Computed values

With r2SCAN, we obtain for B on In's site in InAl3As4 (space group P-43m) (an ordered alloy) a nearest-neighbor B-As distance (charge state 0) of 2.17 Å and a displacement of B from the lattice site in charge state 0 of 0.02 Å.